Calculated properties

Task: estimate the r2SCAN with HSE06 band edges result for a F atom occupying an O lattice site in MgZn₇O₈ (magnesium zinc oxide) (P3m1) (site 1a: 0 0 0.38).
Answer: donor level (+/0) above Ev 2.77 eV and donor level (+/0) below Ec 0.04 eV